Simulation summary

According to DFT (r2SCAN), ordered PbSe0.5Te0.5 in #25 (under uniaxial strain of +1.6% in the [010] direction) (remark: without LO-TO splitting) has a highest Γ-point phonon frequency of 94 cm⁻¹.

According to DFT (LDA), pyrite FeS2 (at 5 GPa) has a theoretical band gap of 0.17 eV.

At the r2SCAN+D3(BJ)-ATM level, K2Li2TiTe4 in #21 shows a formation energy per atom of -1.14 eV/atom.

According to AM05, vacancy-ordered double perovskite Cs2PtBr6 has an atomic volume of 33.3 Å3/atom.